## cubic boron arsenide, interstitial palladium atom (Pd_i)
DD-RSH-CAM results
remark: a lower state may be missing; a further charge may be stable; this method missed its lab check
only stable charge state: 0.00 e

## MgZn7Se8 in F-43m, interstitial argon atom (Ar_i), alloy with ordered site occupancies
r2SCAN with HSE06 band edges results
remark: a lower state may be missing
only stable charge state: 0.00 e

## stibnite antimony sulfide in Pnma, interstitial potassium atom (K_i)
r2SCAN+rVV10 with HSE06 band edges results
remark: the carriers may be the host's own; a lower state may be missing; a further charge may be stable
only stable charge state: 1 e

## α-arsenic tritelluride in C2/m, gadolinium substituting for arsenic (GdAs), Wyckoff position 4i, 3-fold coordinated by Te, average bond length 2.67 Å
DD-RSH-CAM results
remark: a lower state may be missing; this method missed its lab check
only stable charge state: 0.00 e

## zinc-blende cadmium telluride, magnesium substituting for cadmium (MgCd)
r2SCAN+rVV10 with HSE06 band edges results
only stable charge state: 0.00 e

## Zn4SeS3 in P-43m, magnesium substituting for zinc (MgZn), alloy with ordered site occupancies
HSE06 results
only stable charge state: 0.00 e

## In3AlAs4 in P-43m, gadolinium substituting for indium (GdIn), alloy with ordered site occupancies
r2SCAN+rVV10 with HSE06 band edges results
only stable charge state: 0.00 e

## wurtzite cadmium sulphide in P6_3mc, manganese substituting for cadmium (MnCd)
DD-RSH-CAM results
remark: this method missed its lab check
only stable charge state: 0.00 e